Within r2SCAN meta-GGA, Mg2SrN2 (space group P-3m1, trigonal) (at 600 K) is found to have an ω at 50% κph accumulation of 87 cm-1 and an ω at 90% κph accumulation of 319 cm-1.
YScO2(O2) (space group Cm) (at 600 K) was studied in r2SCAN meta-GGA, where its ω at 50% κph accumulation equals 98 cm-1 and its ω at 90% κph accumulation equals 226 cm-1.